Calculated properties

When Ni replacing Si at the Σ5 (310) symmetric tilt boundary about [001] in fluorite-structured NiSi₂ (one antisite atom per 0.92 nm²) is calculated with RPBE (remark: not checked against measurements), the E_seg at the most stable segregation site, relative to a substitutional site in bulk NiSi₂ (negative if bound) is 0.07 eV.